DFT results

Hg4Mg6S2TeSe7 [#6] was studied in MACE-MPA-0 (machine-learned potential), where its volume equals 28.5 A^3/atom.